When an As dangling bond (backed by two Ga and one Al) with Se in place of the As near the interface of Al2O3 on As-terminated GaAs(001) (bottom As-terminated (001) GaAs/Al2O3 interface #2, site 1.0 Å into GaAs) is calculated with HISS (remark: one site in one model; shallow levels aren't counted), the stable charge across the gap of GaAs is 0.00 e.